PBEsol on HSE06 geometries run on 4H-SiC (space group P63mc), Be on Si's site next to interstitial H, 4H polytype, charge 0, spin 1/2, on the quasi-cubic site of Si, about C1 symmetry, nucleus: Si with 4 C at 1.86 to 1.90 Å, 1.86 Å from the atom with the most spin (remark: the isotropic part lacks core polarization) finished: isotropic part of the ²⁹Si hyperfine tensor = 9.47 MHz, ²⁹Si dipolar hyperfine coupling T (A∥ = a_iso + 2T) = 0.17 MHz